Computed values

HSE run on AuRbS₂O₈ (space group P1̄), neutral Hᵢ center, 36-atom cell, from the pure elements finished: E_f = -0.6 eV
r²SCAN run on Ga₃Co₄Fe (space group R3̄m), neutral V_Fe center, 32-atom cell, from the pure elements (remark: doubtful) finished: E_f = 2.4 eV
HSE run on Al₅N₄As (space group Cm), neutral V_N center (site 1 of 2), 30-atom cell, from the pure elements (remark: doubtful: it includes the strain energy of another functional's geometry) finished: E_f = 4.2 eV
OFR2 run on CoAgCu4 (space group P4mm), neutral Ag-on-Co antisite, 54-atom cell, from the pure elements (remark: doubtful: it includes the strain energy of another functional's geometry) finished: E_f = 0.1 eV
MACE-MPA-0 (machine-learned potential) run on InRh₂Mn (space group P4/mmm), neutral Mn_In center, under -1% of biaxial strain in the (001) plane, 32-atom cell, from the pure elements finished: E_f = 0.3 eV
GGA-PBEsol run on Ca2H3Br (space group P-3m1), neutral Ca interstitial, 54-atom cell, from the pure elements finished: E_f = 4.7 eV
SevenNet-l3i5 (machine-learned potential) run on Pd₂YSb (space group P6₃/mmc), neutral V_Sb center, 32-atom cell, from the pure elements finished: E_f = 2.2 eV
SevenNet-0 (machine-learned potential) run on GaY₄TeSe₂ (space group P2/m), neutral V_Y center (next to 1 Ga, 3 Se and 2 Te), 32-atom cell, from the pure elements finished: E_f = 1.4 eV
PET-OMat-S (machine-learned potential) run on Al₃Ga₂In₂As₇ (space group Cm), neutral Ga_Al center (site 3 of 3), 56-atom cell, from the pure elements finished: E_f = 0.3 eV
PET-MAD-S 1.6 (machine-learned potential) run on Sn₂Si₅C₆Ge (space group P1), neutral Ge_Si center (site 3 of 5), 28-atom cell, from the pure elements finished: E_f = 0.8 eV
r²SCAN run on ordered NbGa₁.₅Al₁.₅ (space group P4̄m2), neutral Ga_Al center (next to 4 Al, 4 Ga and 4 Nb), 32-atom cell, from the pure elements finished: E_f = 0.3 eV
GGA-PBEsol run on GaCuZr (space group Imm2), neutral Cu_Ga center, 24-atom cell, from the pure elements finished: E_f = 1.3 eV
SG4 run on ordered Hf₂.₅Ti₂.₅Ge₃ (space group Amm2), neutral V_Ge center (site 3 of 4), 32-atom cell, from the pure elements (remark: doubtful: it includes the strain energy of another functional's geometry) finished: E_f = 4.5 eV
r²SCAN+D3(BJ)-ATM run on Pt₃RuZr₂Si₄ (space group P4̄m2), neutral V_Pt center (5-fold site), 30-atom cell, from the pure elements finished: E_f = 3.4 eV
GGA-PBEsol run on Au₄NiMg₂ (space group I4/mmm), neutral Ni_Au center, 28-atom cell, from the pure elements finished: E_f = 0.7 eV
r²SCAN+rVV10 run on NiBa₃N₂O (space group P4/mmm), neutral Baᵢ center, 28-atom cell, from the pure elements finished: E_f = 3.4 eV
r²SCAN run on V2W3CN4 (space group P3m1), neutral V-on-W antisite (site 3 of 3), 40-atom cell, from the pure elements finished: E_f = -2.8 eV
r²SCAN run on ZrMnY₂S₆ (space group R3), neutral V_S center (site 2 of 2), 30-atom cell, from the pure elements finished: E_f = 4.5 eV
HSE run on ordered InAs₀.₅Sb₀.₅ (space group Pm), neutral V_In center (site 3 of 6), 24-atom cell, from the pure elements (remark: doubtful: it includes the strain energy of another functional's geometry) finished: E_f = 3.0 eV
PET-OMAD-S (machine-learned potential) run on ordered ZnS₀.₂₅Se₀.₇₅ (space group Cm), neutral V_Se center (site 2 of 3), 32-atom cell, from the pure elements finished: E_f = 3.3 eV
SevenNet-l3i5 (machine-learned potential) run on Ge7SSe2Te4 (space group Cm), neutral Ge vacancy (site 4 of 7), 42-atom cell, from the pure elements finished: E_f = 0.1 eV
DFT-LDA run on O2I (space group P21/c), neutral O interstitial, 24-atom cell, O-rich (remark: doubtful: it includes the strain energy of another functional's geometry) finished: E_f = 1.0 eV
HSE run on Sr2CaAl9 (space group R-3m), neutral Al vacancy (site 3 of 3), 48-atom cell, from the pure elements (remark: doubtful: it includes the strain energy of another functional's geometry) finished: E_f = 1.0 eV
DFT-LDA run on AuAg12Sn3 (space group Amm2), neutral Sn-on-Ag antisite (site 6 of 7), 32-atom cell, from the pure elements (remark: doubtful: it includes the strain energy of another functional's geometry) finished: E_f = -0.3 eV